According to rev-vdW-DF2//r²SCAN+rVV10, the etch step (*Si)(*SiF)SiF2 + HCl(g) → (*Si)SiClF2 + *SiHF (HCl breaking the Si-Si chain bond; once the site has reacted with 1 F2) on F-Si(110) surface with each top Si atom singly terminated (cell area 1.25 nm²) (remark: r2SCAN+rVV10 missed its lab check on barriers) has an activation energy from the adsorbed state of 1.56 eV, a transition-state energy relative to the separated reactants of 1.33 eV, a reverse activation barrier of 1.60 eV and an overall activation energy (maximum energy increase from any state to any subsequent state) of 1.56 eV. At the LAK ΔSCF on r²SCAN geometries level, an In atom (with a share of the trapped electrons; neighbours O at 2.14, 2.15, 2.18 and 2.19 Å; nearest metal Ga at 2.68 Å; 1.75 Å from the defect) at an O vacancy (charge 0; the missing O was bonded to 1 In and 2 Ga; nearest metals Ga at 1.6 Å, In at 1.7 Å, Ga at 2.2 Å, Zn at 2.9 Å and In at 3.1 Å) in amorphous In-Ga-Zn oxide (In:Ga:Zn = 2:3:1) (remark: not checked against measurements; a learned potential made the glass) shows an In 3d binding energy relative to the average for indium in the defect-free film of -0.24 eV. At the RPBE//rev-vdW-DF2 level, the elementary step Si3H8* → SiH3SiH2* + SiH3* over Si/Ti-terminated C54-TiSi2(131) with lattice axes ordered a < b < c (remark: it probably has a faster way to split; only an estimate, as no saddle converged) shows an activation barrier relative to the adsorbed reactant of 0.19 eV and an ETS relative to the gas-phase reactant of -0.49 eV. At the HSE06 hybrid DFT level, a near-interface Al-O bond (regular, non-defective) in the Al2O3/Si(001) stack (1.8 Å into the amorphous Al2O3 from interface 1, the upper (001) face of Si against Al2O3, total charge 0, reaction: Al-O + H2O → Al-OH + H-O) (remark: one path at one site in one model; an end point may not be fully relaxed; the path dips below its start; not checked against measurements) shows an IS energy referenced to the separated reactants, neutral site and gas-phase H2O of 0.20 eV. According to harmonic transition-state theory on optB88-vdW//rev-vdW-DF2, the reaction CH3CH2I* → CH3CHI* + H* on Ir(111) precovered with 1.9 (MeCp) per nm² (1.61 nm² cell) (remark: the same calculation in rev-vdW-DF2 missed its lab check on clean surfaces' barriers; the barrier may be too high, as the path starts above the reactants' lowest state; any barrier to entering the layer is left out) has a log10 of the unblocked reaction probability per gas-surface encounter at 300 °C (no blocking by the layer) of -4.4. According to rev-vdW-DF2//r²SCAN+rVV10, the reaction NH3(g) → NH2* + H* (dissociative adsorption; NH2 goes to the In atom and H to the N atom) at two bonded surface atoms (bare In and bare N) on clean GaN(10-10) (1.32 nm² cell) (remark: not checked against measurements) has an E_ads before reaction (negative = bound) of -1.53 eV and an energy of reaction, from isolated reactants to product of -1.83 eV. At the HSE06 + transition-state theory with a kT/h prefactor level, an As DB [one Al, one Ga, one In back-bonded] near the Al2O3/As-terminated In0.5Ga0.5As(001) interface (1.1 Å into the In0.5Ga0.5As from interface 1, the upper As-terminated (001) face of In0.5Ga0.5As against Al2O3, total charge 0, reaction: among the atoms of As• + NH3, a step that breaks As-As and N-H and forms As-H and As-N) (remark: one path at one site in one model; a more direct path may be much lower; an end point may not be fully relaxed; not checked against measurements) shows a base-10 logarithm of the zero-point-corrected forward rate in s⁻¹ at 125 °C of -1.0, a base-10 logarithm of the zero-point-corrected forward rate in s⁻¹ at 400 °C of 4.9, a common logarithm of the zero-point-corrected back-reaction rate in s⁻¹ at 125 °C of 6.8 and a common logarithm of the zero-point-corrected back-reaction rate in s⁻¹ at 400 °C of 9.5. At the RPBE level, CdS (space group F-43m, No. 216) (under uniaxial tension along [110], all other stress components relaxed) shows a Cauchy stress at 1% tensile strain of 0.48 GPa, a Cauchy stress at 2.5% tensile strain of 1.18 GPa, a Cauchy stress at 5% tensile strain of 2.28 GPa, a Cauchy stress at 7.5% tensile strain of 3.26 GPa, a Cauchy stress at 10% tensile strain of 4.12 GPa and a Cauchy stress at 12.5% tensile strain of 4.84 GPa. According to r²SCAN on r²SCAN+rVV10 geometries, a surface O atom (bonded to 2 Zr, and to Hf of the adsorbate; 0.4 Å below the adsorbate-free surface's top heavy atom) beside the adsorbed product of the step O-H* + O-Hf(NEtMe)3* → (O)2Hf(NEtMe)2* + HNEtMe (earlier: Hf(NEtMe)4 binds at O-H and loses NEtMe as HNEtMe) on hydroxylated m-ZrO2(-111) at a bridging OH coverage of 4.5 nm⁻² (coverage = 0.75/nm2) (remark: the product may have lower forms) has a ground-state q_Bader(O) of -1.28 e and a Bader atomic charge q(O) in the core-hole final state, hole charge counted of -0.79 e. According to DD-PBE0 on HSE06 geometries, In on Sn's site next to Nb on Sn's site in rutile SnO2 (space group P42/mnm) (charge +1, spin 1/2, about Cs symmetry, nucleus: Sn with 6 O at 2.06 to 2.08 Å, 3.7 Å from the atom with the most spin) has a Voronoi spin population of the atom of 0.000 electrons. At the r2SCAN meta-GGA level, a Mg atom occupying a Hf lattice site next to an O vacancy in monoclinic HfO2 (space group P21/c, No. 14) (3-fold Hf-coordinated O site, mean distance 2.08 Å, total magnetic moment 1 μB for q = -1 and 0 μB for q = -2, metastable configuration for q = -2) (remark: such barriers missed their lab check, and real ones can be far lower) shows a classical electron capture barrier at charge -1 from the configuration coordinate diagram of 0.11 eV and a non-radiative electron-capture barrier by Marcus theory, starting from charge state -1 of 0.11 eV. According to HSE06+rVV10 on r²SCAN+rVV10 geometries, Cs adatom on a free-standing 1T-HfSe2 monolayer containing a single top-layer Se vacancy (remark: not checked against measurements; may not be converged) has a crossing barrier from the upper face to the lower face, with the landed adatom as initial state of 5.56 eV and a penetration barrier from below, relative to the landing site of 5.52 eV. According to LAK on r²SCAN geometries, BAs (F-43m) with Mg on 1.56% of the B sites (5.7×10²⁰ cm⁻³) (periodic array of neutral dopants, at the undoped r2SCAN lattice, no spin-orbit coupling) (remark: the same calculation in HSE06 missed its lab check; the mass is rough, as the band is strongly mixed) has a hole optical mass of 0.440 m0 and a ħω_p of 1.34 eV. At the PBEsol ΔSCF on r²SCAN+rVV10 geometries level, an F atom (in C5HF6O2; bonded to C; F-C 1.35 Å; one of 3 alike) of reacted hexafluoroacetylacetone (enol) (split into C5HF6O2 (on Ga and O) and H (on O)) on adsorbate-free β-Ga2O3(010) (coverage = 0.73/nm2) (remark: not checked against measurements; the surface is metastable, as it has a lower form; other products may be lower) shows a core-level F 1s binding-energy shift (relative to F bonded to C in gaseous Hhfac, F-C 1.35 Å) of -1.11 eV. At the r²SCAN+rVV10 level, an MFM capacitor at V = 0 (film: Pca21 ZrO2 (111), both electrodes: Ru (0001)) (6 cation planes thick, hcp Ru strained to fit the film, abrupt single-domain model, polarization counted from cubic fluorite, with 1/2 N added for each outermost cation at its top interface, polarized away from the top interface, planes counted from the interface that the polarization points away from) (remark: not checked against measurements) shows an out-of-plane polar off-centering of cations relative to anions in cation plane 1 of 0.18 Å, an out-of-plane polar off-centering of cations relative to anions in cation plane 2 of 0.17 Å, an out-of-plane polar off-centering of cations relative to anions in cation plane 3 of 0.17 Å, an out-of-plane polar off-centering of cations relative to anions in cation plane 4 of 0.17 Å, an out-of-plane polar off-centering of cations relative to anions in cation plane 5 of 0.17 Å and an out-of-plane polar off-centering of cations relative to anions in cation plane 6 of 0.22 Å. At the transition-state theory with Eckart tunneling on PBE0-D3(BJ)//ωB97X-D3(BJ) level, the gas-phase conversion of ScCl3 to Sc(SiCl3)Cl2 via silylation by Si2Cl6 with release of SiCl4 (remark: not checked against measurements) shows a log10 of the bimolecular rate constant in cm³/(molecule·s) at 100 °C (high-pressure limit) of -24.8, a log10 of the bimolecular rate constant in cm³/(molecule·s) at 200 °C (high-pressure limit) of -22.8, a log10 of the bimolecular rate constant in cm³/(molecule·s) at 300 °C (high-pressure limit) of -21.5 and a log10 of the bimolecular rate constant in cm³/(molecule·s) at 400 °C (high-pressure limit) of -20.6.